DFT results

α-quartz silica, arsenic-on-silicon substitution next to a carbon-on-oxygen substitution, net spin 1 μB at charge +2 and 0 μB at charge +1 by HSE06 hybrid DFT (remark: it has rearranged away from the named sites; the same atoms are lower as another defect; such barriers missed their lab check, and real ones can be far lower) => classical h⁺ capture barrier (CCD curve crossing, q_initial = +1) 0.01 eV, activation barrier for capture of a hole at charge +1, Marcus model 0.02 eV